δ-WN [P-6m2], Rh substituting for W, 1 in 18 by PET-MAD-S 1.6 (machine-learned potential) => substitutional energy 0.40 eV
Al7As2Sb5 [P1, no. 1], point defect v_Sb^{0} (site 4 of 5), 42 atoms/cell by TASK (remark: doubtful: the moment doesn't fit the electron count, so bands are partly filled on this k-mesh) => theoretical electronic gap between occupied and empty levels 0.000 eV
Pd [Cmcm] by r²SCAN+D3(BJ)-ATM => mean density of states in a window of roughly ±0.4 eV centred on E_F 1.782 states/eV per atom
PdNiCu2 [R-3m, no. 166], (11-20) surface plane, slab thickness = 5.2 Å by AM05 => mean density of states in a window of roughly ±0.2 eV centred on E_F 1.061 states/eV per atom, spin polarisation near the Fermi level -61.52 %, largest single-site spin moment (m_max) 0.577 μ_B
CaPd3Au2 [R-3m, no. 166] by DFT-PBEsol => E_f -0.36 eV atom⁻¹
SnSe5 [C2/m, no. 12], 2D form, 1 layer thick by DFT-r2SCAN => valence band maximum below the vacuum level 6.03 eV
Ir3SeSTe4 [Cm, no. 8] by LAK => mean density of states in a window of roughly ±0.4 eV centred on E_F 0.180 states/eV per atom
V4Mo4Cr [I4/mmm, no. 139], (110) surface plane, slab thickness = 19.2 Å by DFT-PBEsol => mean density of states in a window of roughly ±0.2 eV centred on E_F 0.736 states/eV per atom
Mn2As2Se5S3 [P1, no. 1] by DFT-HSE06 => largest single-site spin moment (m_max) 3.466 μ_B
ZrTa2Si2 [P4/mbm] by DFT-PBEsol => mean density of states in a window of roughly ±0.4 eV centred on E_F 0.341 states/eV per atom
rhombohedral LaAlO3 [R-3c], V substituting for La, 1 in 8 by DFT-HSE06 (remark: doubtful) => theoretical largest spacing between adjacent energy levels near the Fermi level 4.231 eV; vs observed: undoped LaAlO3 (perovskite, R-3c): band gap 5.6 eV
BaLaCuS3 [P2_1/m, no. 11] by AM05 => hole effective mass (harmonic mean over directions) 1.579 mₑ
BaGaSbF [P4/nmm, no. 129] by DFT-r2SCAN => cell parameter a 4.862 Å, lattice constant c 8.417 Å
Cu2Al3 [Fmmm, no. 69] by DFT-r2SCAN => atomic volume 13.8 Å^3/atom
Ni2AgSi, slab cut parallel to the (110) plane, ~8 Å thick, indexed on the ordered crystal's axes, outermost Ag replaced by Cu by DFT-r2SCAN => workfunction 4.60 eV
Sc3InGaN5 [R3m, no. 160], point defect v_Sc^{0} (site 2 of 3), 40 atoms/cell by DFT-PBEsol => theoretical largest spacing between adjacent energy levels near the Fermi level 1.020 eV, theoretical electronic gap between occupied and empty levels 0.000 eV
Ge2Mg2Se3Te [Cm, no. 8] by DFT-HSE06 => calculated density 4.992 g/cm^3, average nearest-neighbor distance 2.657 Å, cell parameter a 13.52 Å, cell length b 3.993 Å, lattice constant c 6.955 Å, conventional unit-cell parameter β 98.25 degrees
SrHgAs2O7 [P-1, no. 2], point defect S_O (site 3 of 7), 3.57% S doping by r²SCAN0+SOC => theoretical largest spacing between adjacent energy levels near the Fermi level 3.739 eV, theoretical electronic gap between occupied and empty levels 3.739 eV
FePd7 [Fm-3m, no. 225] by PBEsol+DMFT => maximum long-time d-shell magnetic moment in the paramagnetic phase 3.173 μ_B, largest instantaneous d-shell magnetic moment 3.261 μ_B
BaSn2O3 [C2, no. 5], point defect Sn_i^{0}, pure-element reservoirs, 36-atom supercell by DFT-HSE06 (remark: doubtful: it includes the strain energy of another functional's geometry) => E_form 3.08 eV
Li2BaSrSb2 [P-3m1, no. 164] by DFT-r2SCAN => cell parameter a 4.867 Å, lattice constant c 8.788 Å
V2Fe3NiZn6 [I4mm, no. 107] by DFT-PBEsol (remark: doubtful) => mean density of states in a window of roughly ±0.4 eV centred on E_F 0.745 states/eV per atom, spin polarisation near the Fermi level -31.95 %, largest single-site spin moment (m_max) 2.416 μ_B, ΔE_mix vs. P4/mmm VNi2Zn3 and P4/mmm VFe2Zn3 32.59 meV per atom
MoW3Si4Ge4 [Immm] by optPBE-vdW (remark: doubtful: it includes the strain energy of another functional's geometry) => ΔE_mix vs. Cmmm MoSiGe and Cmmm WSiGe 0.132 meV per atom
Mg2Cd2Te3Se [C2, no. 5] by MACE-MPA-0 (machine-learned potential) => atomic volume 33.7 Å^3/atom
W3MoS5Te3 [P3m1, no. 156], point defect Nb_W (site 1 of 3), 1 of 9 replaced by SevenNet-0 (machine-learned potential) (remark: doubtful: it includes the strain energy of another functional's geometry) => substitutional energy -0.67 eV
V4O2HF7 [P1, no. 1] by DFT-r2SCAN => E_f -2.77 eV atom⁻¹
Mn2Ga [I4/mmm] by DFT-r2SCAN => atomic volume 11.4 Å^3/atom
zircon-type lanthanum orthovanadate, point defect Au_V, 1 of 6 replaced by DFT-PBEsol => total spin magnetic moment of the cell 2 μ_B, largest single-site spin moment (m_max) 0.386 μ_B
Ba2Al [C2/m, no. 12], (110) surface plane, slab thickness = 8.8 Å by DFT-r2SCAN (remark: doubtful: a label or description may not fit the structure that was computed) => workfunction 2.23 eV
W2CrTeO12 [P1, no. 1], point defect v_O^{0} (site 10 of 12), pure-element reservoirs, 32-atom supercell by r²SCAN+rVV10 (remark: doubtful: it includes the strain energy of another functional's geometry) => E_form 2.11 eV
TaVB4 [P6/mmm, no. 191] by DFT-PBEsol => mean density of states in a window of roughly ±0.2 eV centred on E_F 0.384 states/eV per atom
BaCaNi2Si2 [P4mm], K substituting for Ba, 1 in 4 by TM => mean density of states in a window of roughly ±0.4 eV centred on E_F 0.707 states/eV per atom